1. NbSiSb in P4/nmm, Bi substituting for Sb, 1 in 8: PET-OMat-S (machine-learned potential) energy of substitution 0.8 eV
2. AuRbSeS2 in C2/c, (100) surface plane, 9.1 Å thick film: HSE06 (remark: doubtful: the cells may differ in a second way, such as a distortion that only some of them made, so their differences needn't come from the stated change) surface formation energy 0.1 J m-2
3. In2AlCo3Ir3Hf3 in Imm2: r²SCAN+rVV10 (remark: doubtful: it includes the strain energy of another functional's geometry) mixing enthalpy with respect to F-43m HfIrCoAl and F-43m HfIrCoIn 0.646 meV per atom
4. IrMoNbZr in F-43m: r²SCAN+SOC E_f -0.5 eV per atom
5. Sc2C3N6 in C2/m: r2SCAN atomic volume 11 Å³/atom
6. HfBi2SrO6 in R3, point defect O_i^0, 30-atom supercell: DD-RSH-CAM calculated width of the largest electronic gap close to EF 4.596 eV, calculated energy gap between occupied and unoccupied states 4.596 eV
7. ZnTi3O in Cmcm, point defect v_Zn^0, 30-atom supercell: HSE06 D(E) averaged from about 0.4 eV below to about 0.4 eV above EF 0.477 states/eV per atom
8. Pb11SnAgCuNi6 in Pm: r2SCAN calculated band gap 0.0 eV
9. Cu3GeO4 in Pmn21, (110) surface plane, 8.3 Å thick film: HSE12 (remark: doubtful) CBM depth below vacuum 5.0 eV
10. ZrHfAsP in P-6m2, (11-20) surface plane, 5.5 Å thick film: PBEsol E_vac − EF 4.1 eV
11. Pt5S8Se2 in P-3m1, Sb substituting for Se, 1 in 6: PET-OMat-S+D3(BJ) (machine-learned potential) energy of substitution 0.5 eV
12. potassium chromium disulfide in R3m, point defect v_S^0 (site 2 of 2), 28-atom supercell: PBEsol calculated width of the largest electronic gap close to EF 0.454 eV, calculated energy gap between occupied and unoccupied states 0.202 eV